Calculated properties

crystal; case; theory; remark; result
substrate-free Hf0.5Zr0.5O2 film 4 cation layers thick, cut parallel to the (110) plane of the tetragonal P42/nmc crystal; uncapped and unpassivated, fixed symmetry, Hf and Zr on alternating atomic planes, hkl referred to a 3.6 × 3.6 × 5.2 Å cell; r2SCAN+rVV10; "not checked against measurements; keeps its phase only while its symmetry is held"; "average bond distance in metal layer 1 counting inward from the surface (mean of top and bottom) 2.078 angstrom; average bond distance in metal layer 2 counting inward from the surface (mean of top and bottom) 2.141 angstrom"
freestanding (111)-oriented monoclinic ZrO2 (P21/c) thin film with a thickness of 5 cation layers; NH-for-O exchange at a coverage of 2 per 49 Å² on each surface; r2SCAN+rVV10; not checked against measurements; "average bond distance in metal layer 1 counting inward from the surface (mean of top and bottom) 2.136 angstrom; average bond distance in metal layer 2 counting inward from the surface (mean of top and bottom) 2.144 angstrom; average bond distance in metal layer 3 counting inward from the surface (mean of top and bottom) 2.140 angstrom"
a free-standing (001) film of 6 cation layers cut from monoclinic (P21/c) HfO2; 1×2 cell, bare; r2SCAN+rVV10; not checked against measurements; "average bond distance in metal layer 1 counting inward from the surface (mean of top and bottom) 2.040 angstrom; average bond distance in metal layer 2 counting inward from the surface (mean of top and bottom) 2.122 angstrom; average bond distance in metal layer 3 counting inward from the surface (mean of top and bottom) 2.124 angstrom"